formula	space group	case	method	remark	result
polar orthorhombic (Pca21) ZrO2 with La on 6.25% of the cation sites and Ta on 6.25% of the cation sites	-	σ = 0, single SQS configuration, Zr28La2Ta2O64	r2SCAN+rVV10	not checked against measurements	ε∞ (mean) 5.07
La-doped wurtzite Al0.83Sc0.17N with La on 16.7% of cation sites	-	zero stress, one Al32Sc8La8N48 SQS supercell, coherent switching path through the planar layered-hexagonal structure	r²SCAN	not checked against measurements	switching barrier Eb 222.7 meV per formula unit; ΔE(reversed − initial), same dopant site occupancy -22.1 meV per formula unit; switched charge density along c divided by two (Ps) 108.5 μC/cm²
an O vacancy near the interface of Si4O5N2 on Si(001)	-	4.3 Å into the amorphous Si4O5N2 from interface 1, at a site bonded to 2 Si	HISS	one site in one model; shallow levels aren't counted	stable defect charge state q from VBM to CBM of Si 0.00 e
shandite-type Ni3Sn2S2	R-3m	r2SCAN structure	PBEsol + Boltzmann transport with a constant relaxation time	the same calculation in r2SCAN missed its lab check on Hall coefficients for a constant mean free path	weak-field ordinary Hall coefficient at 295 K with the magnetic field along the a axis -13.2 ×10⁻¹⁰ m³/C; normal Hall coefficient at 295 K in a weak magnetic field parallel to c (negative for n-type conduction) -17.9 ×10⁻¹⁰ m³/C; orientationally averaged weak-field ordinary Hall coefficient at 295 K -14.8 ×10⁻¹⁰ m³/C
dissociative ionization of gas-phase HfCl2I by electron impact to give HfCl2⁺ + I + 2e⁻	-	-	ωB97M-V//ωB97X-D3(BJ)	not checked against measurements	thermochemical threshold Eth(0 K) 11.09 eV
oxygen vacancy near the a-HfO2/a-InGa3Zn2O8 interface	-	5.0 Å from interface 1 in a-InGa3Zn2O8, coordinated by 2 Ga and 1 Zn, EF at the a-InGa3Zn2O8 VBM, chemical potential referenced to O2 molecules	r²SCAN	one site in one model; includes a wider rearrangement of the stack; a lower structure may be missing; not checked against measurements	E_f (q = +2) -1.32 eV
the aqueous cleavage of the Si-N bond of Si(CH3)(NH2)2-NHSiH3 (a cluster model of SiCN) by HF2⁻	-	3 further explicit waters, etchant at 1 mol/L, associative path	ωB97M-V/SMD//B3LYP-D4	this method missed its lab check; in ωB97M-V/SMD it lies below a neighboring minimum, so is no barrier from that side	G_rel of the 2nd TS (2 H transfers, T = 25 °C, zero at isolated reactants) 49.4 kJ/mol; free energy of the H-transfer transition state TS3 relative to the isolated reactants at 25 °C 47.5 kJ/mol
amorphous InGaZnO_x (In/Ga/Zn molar ratio 2/1/1)	-	Zn atom (bonded to 5 O; 3.24 Å from the defect) at interstitial H (charge -1; as H on metal; nearest metals Ga at 1.8 Å, In at 2.1 Å, Zn at 2.6 Å, Zn at 2.7 Å and In at 3.0 Å)	r²SCAN	such values missed their lab check; a learned potential made the glass; usually not the lowest form at this charge	QCC C_Q for Zn-67 12.3 MHz; ηQ 0.50
amorphous InGaZnO_x (In/Ga/Zn molar ratio 1/1/4)	-	Zn atom (bonded to 4 O; 3.61 Å from the defect) at interstitial H (charge -1; as a hydroxyl; nearest metals Ga at 2.5 Å, Zn at 2.6 Å, Zn at 2.6 Å, In at 2.6 Å and Zn at 2.7 Å)	r²SCAN	not checked against measurements; a learned potential made the glass; it may ionize in a larger cell; metals trap two of the electrons, and in HSE06 such forms are almost never as stable as charge +1; without the cell's charged background, about 0.2 eV higher per unit of positive charge; with the core hole its sign may differ	initial-state Zn 1s core-level binding energy shift relative to the Zn average in the defect-free film 0.07 eV; Zn 1s binding energy shift without final-state effects, relative to the same atom in the absence of the defect -0.06 eV
anatase TiO2:Er,Ta (1 Er and 1 Ta at Ti sites, 8-formula-unit cell)	-	most stable configuration found, fully relaxed cell, P1 symmetry, ideal anatase axes with a ≤ b	GGA-PBEsol	not checked against measurements; the cell is polar, so this may be a frozen ferroelectric's response; includes local shifts around the defects	P_ionic from formal oxidation states 4.4 μC/cm²
iron adatom on ruthenium (0001)	-	without surface reaction	RPBE	the same calculation in r2SCAN+rVV10 missed its lab check	−E_ads, relative to the free atom (positive for stable adsorption) 3.74 eV
Σ3 (111)[1-10] symmetric tilt CSL boundary in CsCl-type IrAl with Al substituted by W	-	A = 0.62 nm² per solute	r²SCAN	not checked against measurements; the fracture surfaces are metastable	solute-induced change in the work of separation per solute atom in the Rice-Wang model, solute staying where cleavage leaves it (negative = embrittling) 1.66 eV; areal change in separation energy caused by the solute, with no solute rearrangement to other sites on the fracture surface 0.43 J m-2; free-surface segregation energy ΔE_seg^FS in IrAl, relative to the solute on a substitutional bulk site, with the solute where cleavage leaves it (negative = segregation favored) -1.32 eV
low-density a-InGaZnO4 model with ρ = 4.75 g·cm⁻³	-	Ga atom (neighbours O at 1.82, 1.86, 1.87 and 1.87 Å; nearest metal Ga at 2.85 Å; 4.71 Å from the defect) at an O vacancy (charge +1; the missing O was bonded to 1 In, 1 Ga and 1 Zn; nearest metals Zn at 1.9 Å, In at 2.1 Å, Ga at 2.1 Å, Ga at 3.1 Å and Zn at 3.7 Å)	r²SCAN	not checked against measurements; a learned potential made the glass; this method's Ga and In couplings were 30 to 70% too small in two measured radicals; the isotropic part lacks core polarization; this form is never the stable one in HSE06	⁶⁹Ga isotropic hyperfine coupling constant 46.3 MHz; principal hyperfine parameter Aii(⁶⁹Ga), smallest by absolute value 42.9 MHz; gallium-69 principal hyperfine parameter A of intermediate magnitude 43.3 MHz; largest-magnitude principal value of the ⁶⁹Ga hyperfine tensor 52.8 MHz
electron-impact ion-pair formation from gas-phase ScCl2(NCO) giving ScCl(NCO)⁺ and Cl⁻	-	-	PBE0-D3(BJ)//ωB97X-D3(BJ)	not checked against measurements	thermochemical threshold Eth(0 K) 8.52 eV
pristine Mo(110)	-	reaction Ru(tmm)(CO)3 → Ru(tmm)(CO)2* + CO* (Ru(tmm)(CO)3 = tricarbonyl(trimethylenemethane)ruthenium) at a full inhibitor layer of acetylacetone (enol) (bound by Hacac → C5H7O2* + ½ H2; 3.3 per nm²), less one molecule per cell,, 1.54 nm² surface unit cell	r2SCAN+rVV10	not checked against measurements	ΔEr for forming the adsorbed products from the non-interacting reactants -1.42 eV
gas-phase reaction W(OiPr)6 → WH(OiPr)5 + Me2CO	-	-	transition-state theory on ωB97M-V//PBE0-D3(BJ)	not checked against measurements	lg(k∞/s⁻¹) at T = 200 °C -10.3; lg(k∞/s⁻¹) at T = 300 °C -6.0; lg(k∞/s⁻¹) at T = 400 °C -3.0
PF* + * → F* + P* on Ni/Si-terminated NiSi(111), with * a surface site	-	-	harmonic transition-state theory on RPBE//rev-vdW-DF2	-	decadic logarithm of the forward rate coefficient in s⁻¹ at 200 °C 7.2; decadic logarithm of the forward rate coefficient in s⁻¹ at 300 °C 8.1; decadic logarithm of the forward rate coefficient in s⁻¹ at 400 °C 8.7; log10 of the reverse rate constant in s⁻¹ at 300 °C, per site at unit coverages -6.5
splitting of the silicon–nitrogen bond of Si(OH)2-NH in the Si(OH)2NH(SiH2NH) ring, a molecular model of silicon nitride, on reaction with HF in water	-	reactants plus 3 explicit H2O, etchant conc. 1 M, direct non-adduct route	ωB97M-V/SMD//B3LYP-D4	this method missed its lab check; ωB97M-V's Si-N barriers are far below those from measured etch rates	gas-phase electronic energy component of the Gibbs free energy of activation at 25 °C 42.4 kJ/mol; ΔΔG‡_solv (continuum model, 25 °C) 4.2 kJ/mol; vibrational zero-point term in the activation Gibbs energy at T = 25 °C 3.9 kJ/mol; thermal enthalpy correction to ΔG‡ (excluding ZPE) at 25 °C -0.4 kJ/mol; −TΔ‡S (25 °C) 2.3 kJ/mol
In-doped wurtzite GaN with In on 8.33% of cation sites	-	(0001) thin film under -3% biaxial strain, one quasirandom Ga44In4N48 supercell, monodomain state	r²SCAN	not checked against measurements	piezoelectric coefficient e33 0.46 C m⁻²; piezoelectric coefficient e31 -0.72 C m⁻²; piezoelectric coefficient e15 -0.46 C m⁻²; e31,eff of a substrate-clamped thin film -0.84 C m⁻²
SiH2(NEt2)2 adsorbed on bare monoclinic ZrO2(-111)	-	undissociated, 0.75 molecules/nm²	ωB97M-V//r2SCAN+rVV10	not checked against measurements	adsorbate binding energy Eb (more negative = stronger binding) -2.18 eV
Zr3Al	Pm-3m	-	rev-vdW-DF2	-	ΔEf -0.3 eV per atom
hafnium oxide	P2_1/c	monoclinic baddeleyite phase, a < b < c, β = 100°, [010] tension, all other stress components relaxed	r²SCAN	-	strain energy at 1% tensile strain 1.0 meV per atom; strain energy at 2.5% tensile strain 6.5 meV per atom; strain energy at 5% tensile strain 26.0 meV per atom; strain energy at 7.5% tensile strain 57.8 meV per atom; strain energy at 8.8% tensile strain 77.8 meV per atom; strain energy at 10% tensile strain 100.0 meV per atom
(001)-(2×1) surface of Si with a Ge surface layer one atom thick, clean away from the reaction site	-	reaction Si2H5* → SiH(SiH3)* + H* (decomposition of an adsorbed fragment; the group's H moves to a surface Ge atom that is two bonds from its site, and its Si atom bonds to a surface Ge atom that is two bonds from its site) at the two atoms of one dimer (Ge-Si2H5 and Ge-H), surface cell area 2.36 nm²	r2SCAN+rVV10	a state with two lone dangling bonds may have a lower, spin-polarized form	interatomic distance of the newly created H-Ge bond in the reaction product 1.54 Å; interatomic distance of the newly created Si-Ge bond in the reaction product 2.46 Å
InGaZnO4 (space group R3m) with 6.25% Ti substitution on the Zn sublattice (7.7×10²⁰ cm⁻³)	-	crystal with separate Ga and Zn layers, neutral dopants in a periodic supercell, undoped r2SCAN lattice parameters, without SOC	TASK on r2SCAN geometries	not checked against measurements	mean energy of the second-lowest Ti d level in the conduction band (above the valence band edge) 4.16 eV; bottom of the second-lowest Ti d level in the conduction band (above the valence band edge) 4.12 eV; top of the second-lowest Ti d level in the conduction band (above the valence band edge) 4.26 eV; filling of the second-lowest Ti d level in the conduction band 2 %; share on Ti of the second-lowest Ti d level in the conduction band 76 %
gaseous B(vinyl)3	-	name: trivinylborane	ωB97M-V without VV10//ωB97X-D3(BJ)	not checked against measurements	orientationally averaged static electronic polarizability 14.0 Å3
gaseous OtBu⁺	-	rearranged, cation of: tert-butoxyl radical	ωB97M-V//ωB97X-D3(BJ)	-	multiplicity of the most stable spin state 1
AlH(CH3)2Cl + RuCl3 → Al(CH3)2Cl + RuHCl3 reaction with all species adsorbed on Al-terminated RuAl(100)	-	-	harmonic transition-state theory on rev-vdW-DF2	this method missed its lab check on barriers; the barrier may be far too high, as the path may not begin at the reactant's lowest pose	log10 of the reverse rate constant in s⁻¹ at 300 °C, per site at unit coverages 1.5
L10 PtZn	-	crystal structure from r2SCAN	GGA-PBEsol	-	G/A (ballistic) across (001) 0.860 ×10¹⁵ S/m²; G/A (ballistic) across (100) 0.656 ×10¹⁵ S/m²; G/A (ballistic) across (110) 0.603 ×10¹⁵ S/m²; G/A (ballistic) across (101) 0.716 ×10¹⁵ S/m²; G/A (ballistic) across (111) 0.673 ×10¹⁵ S/m²
nickel disilicide	Fm-3m	unsupported 1.14-nm-thick nanosheet with (110) faces, made, decomposed using atomic-sphere projections, conduction along [1-10] at 300 K, film of 6 atomic planes	r²SCAN	-	G_layer/G_total (ballistic, layer 1 from the top, Ni/Si) 22.2 %; G_layer/G_total (ballistic, layer 2 from the top, Ni/Si) 16.1 %; G_layer/G_total (ballistic, layer 3 from the top, Ni/Si) 11.7 %
gaseous ZrF4(OMe2)	-	name: (dimethyl ether)tetrafluorozirconium	r2SCAN-D4//ωB97X-D3(BJ)	not checked against measurements; the ion is at best metastable; a dipole-bound anion wouldn't show in this basis	AEA -0.04 eV
PF3 adsorbed on the Mo/N-terminated (001) surface of β-Mo2N	-	-	detailed balance with unit sticking on optB88-vdW//rev-vdW-DF2	the same calculation in rev-vdW-DF2 missed its lab check on binding energies; some starts fell apart, so it may be short-lived	desorption rate constant at 200 °C, log10(k/s⁻¹) 1.4; desorption rate constant at 300 °C, log10(k/s⁻¹) 4.0; desorption rate constant at 400 °C, log10(k/s⁻¹) 5.8
gas-phase ion-pair formation e⁻ + MoCl4(NEtMe) → MoCl4⁻ + NEtMe⁺ (rearranged) + e⁻	-	-	B2GP-PLYP-D3(BJ)//ωB97X-D3(BJ)	not checked against measurements	thermochemical threshold Eth(0 K) 4.63 eV